Computed values

r2SCAN-D4//ωB97X-D3(BJ) predicts that the gas-phase dissociation GaMe2(NMe2) → GaMe(NMe2) + CH3 (remark: not checked against measurements) has a bond dissociation energy at 0 K of 3.02 eV.